Computed values

[r2SCAN] tetragonal AuMgSe₄Zn₂ (No. 121): lowest zone-center optical phonon frequency (negative if imaginary) = 34.86 1/cm